compound  space group  method  result
monoclinic AlNbV₂O₉  C2/m  r2SCAN meta-GGA  electronic dielectric constant 5.26; frequency of the lowest-lying optical mode -146 cm-1; highest Γ-point phonon frequency including LO–TO splitting 1047 cm-1; greatest of the three principal refractive indices 2.38; maximum principal value of the vanadium Born effective charge tensor 7.96 e
CaAl2Si2-type BaCd₂As₂  -  r2SCAN meta-GGA  electronic dielectric constant 11.83; lowest zone-center optical phonon frequency 57 cm-1; highest Γ-point phonon frequency including LO–TO splitting 189 cm-1